Calculated properties

Calculations on ZrPd5 in Cmmm with MACE-MPA-0 (machine-learned potential) (remark: without LO-TO splitting) yield a top zone-centre optical mode of 185 cm-1.
With MACE-MPA-0 (machine-learned potential), we obtain for HfNb2Mn in No. 71 a volume of 17.0 Å³ per atom.
Calculations on La2Ni3Ge in No. 187 (+1% biaxial strain in the (0001) plane, other dimensions held) with LDA yield a calculated band-gap energy of 0.00 eV.
With r2SCAN, we obtain for SrGe2S3 in No. 164 a density of 4.047 g cm⁻³, a mean nearest-neighbor separation of 2.794 angstrom, a unit-cell parameter a of 3.993 angstrom, a unit-cell parameter c of 9.779 angstrom and an average distance from the S site to its 6 nearest neighbors of 2.826 angstrom.
With MACE-MPA-0 (machine-learned potential), we obtain for Na2MgZrSe4 in No. 10 (+1% biaxial strain in the (010) plane) a volume of 24.0 Å³ per atom.
With PET-OMat-S (machine-learned potential), we obtain for CuAl2AsTe2 in No. 119 a volume of 26.4 Å³ per atom.
Calculations on TaMn3Ge2C2 in No. 156 with PBEsol yield a total magnetic moment per atom of 0.58 μ_B/atom.
With PBEsol, we obtain for Li3CeBi2 in P-3m1 a total magnetic moment per atom of 0.17 μ_B/atom.
With N12, we obtain for BaPt3Ga4 in P4/mmm a formation energy of -0.66 eV per atom.
Calculations on φ-AgIn2 (-2% biaxial strain in the (001) plane) with LAK yield a calculated band-gap energy of 0.00 eV. Measurements on unstrained AgIn2 (C16, I4/mcm) find a band gap of 0 eV (a metal, no gap).
Calculations on MgSc2Sn in No. 123 with r2SCAN yield an electrical resistivity at 300 K of 26.5 μΩ-cm.
Calculations on RbIn4I5 in I4/m (+0.75% biaxial strain in the (001) plane) with HSE06 yield a strain perpendicular to the (001) plane of -0.189 %.
Calculations on AlClBrI in P21/m with rVV10 yield a formation energy of -1.24 eV per atom.
With HISS, we obtain for K2PbSb2 in Ibam a calculated band-gap energy of 0.72 eV.
With r2SCAN+D3(BJ), we obtain for Na2TlNbO4 in No. 121 (-1% biaxial strain in the (001) plane) a frequency of the lowest Γ-point optical mode (negative values denote imaginary frequencies) of 29.87 cm-1, a relative permittivity εr (electronic contribution, averaged over directions) of 3.685, a directionally averaged long-wavelength refractive index of 1.920 and an optical anisotropy Δn (ne − no) of -0.029.
With r2SCAN+D3(BJ), we obtain for NOClF4 in I4cm (at 3 GPa) a ΔV/V0 of -9.591 %.
Calculations on ordered AlTe0.25S0.75 in No. 8 with r2SCAN+D3(BJ) yield a volume of 24.5 Å³ per atom.
With HSE06, we obtain for CuAu-ordered GaAlN2 in P-4m2 a calculated band-gap energy of 4.18 eV.
Calculations on ZrSn2S3Se3 in No. 156 with vdW-DF (remark: doubtful: it includes the strain energy of another functional's geometry) yield a formation energy of -0.73 eV per atom.
With HSE06, we obtain for ordered ZnGeP1.5Sb0.5 in No. 5 (-1.2% uniaxial strain along [010]) a unit-cell parameter a of 12.41 angstrom, a unit cell dimension b of 5.552 angstrom, a unit-cell parameter c of 5.683 angstrom, a density of 4.649 g cm⁻³, a mean nearest-neighbor separation of 2.382 angstrom and a shortest center-to-vertex distance in the Sb coordination polyhedron of 2.584 angstrom.
Calculations on HfSnPtSe6 in No. 146 (-1.2% biaxial strain in the (0001) plane) with HSEsol yield a calculated Eg^dir of 1.888 eV.
Calculations on MgAu5As in P4/mmm with PBEsol (remark: doubtful) yield a density of states within about 0.2 eV of the Fermi energy of 0.315 states/eV per atom.
Calculations on Hg3SeTe2 in No. 119 (-0.75% uniaxial strain along [100]) with Stillinger-Weber (force field) yield a volume of 31.7 Å³ per atom.
Calculations on Zr2MgAl in Cmmm (on the lattice of Zr2ZnAl) with PBEsol yield a density of states within about 0.2 eV of the Fermi energy of 0.805 states/eV per atom, a direction-averaged Drude plasma frequency of 4.210 eV and a product of resistivity and electron mean free path, averaged over directions of 11.62 10⁻¹⁶ Ω m².